Simulation summary

Calculations on hydroxylated monoclinic ZrO2(001), with 7.5 bridging OH per nm², after adsorbing 1.9 HCl per nm² (1.07 nm² cell) with r2SCAN+rVV10 yield a q_Cl from Bader charge analysis, averaged over added Cl with 1 Zr in the first coordination shell of -0.74 e and a mean Cl-Zr bond distance for added Cl coordinated to 1 Zr of 2.600 Å.